Simulation summary

* amorphous SiO$_2$ surface with 4.1 fluorine atoms per square nanometer, etch step (*O)2SiF2 + HF(g) + HF(g) → (*O)SiF3 + *OH + HF(g) (HF breaking the Si-O back bond, with a second HF as the proton's relay), site: Si, initial bonds: F 1.56 Å, F 1.58 Å, O 1.60 Å, O 1.61 Å, bond broken: 1.61 Å, cell area: 1.45 nm²: r2SCAN+rVV10 (remark: one patch of a glass that a learned potential made; one site of one small amorphous model; the surface is metastable, as it has a lower form) length of the new Si-F bond in the product 1.57 Å, length of the new O-H bond in the product 0.96 Å
* Si(100) 2×1 with both atoms of every dimer bearing one F, etch step (*Ge)2SiF2 + F2(g) → (*Ge)SiF3 + *GeF (F2 breaking the Si-Ge back bond; once the site has reacted with 1 F2; Ge in place of three of the site's Si neighbours), periodic surface cell, 1.18 nm² in area: r2SCAN+rVV10 (remark: a ligand bridges two atoms, which the equation doesn't show) length of the new Si-F bond in the product 1.62 Å, length of the new Ge-F bond in the product 1.89 Å